First-principles data

When a V4W3Mn(110) slab (P4/mmm) (film 10.6 angstroms in thickness) is calculated with SCAN+rVV10, the work function φ is 4.9 eV.
We ran r²SCAN on Pt2Ni8Ga (C2/m) and found that its formation energy from the elements is -0.1 eV atom⁻¹.